Computed values

## O vacancy with added H near the amorphous SiO2/amorphous InGaZnO4 interface (model 2), 1.8 Å into the a-SiO2 from interface 2
TASK results
remark: one site in one model; the passivant doesn't stay bonded at the defect; includes a wider rearrangement of the stack; its depth differs with its charge; the same calculation in HSE06 missed its lab check
Et − Ev (+3/+1), a-InGaZnO4: 0.90 eV

## V_O–H complex near the a-Al2O3/a-InGaZnO4 interface, 6.6 Å into the a-InGaZnO4 from interface 2
TASK results
remark: one site in one model; one charge is only metastable; the glass itself may hold the carrier; the passivant doesn't stay bonded at the defect; includes a wider rearrangement of the stack; the same calculation in HSE06 missed its lab check
Et − Ev (+3/+2), a-InGaZnO4: 3.02 eV

## V_O–H complex near the a-HfO2/a-InGaZnO4 interface, 5.7 Å into the a-HfO2 from interface 1
HSE06 results
remark: one site in one model; a metastable level; this method missed its lab check
Et − Ev (+2/+1), a-InGaZnO4: 1.25 eV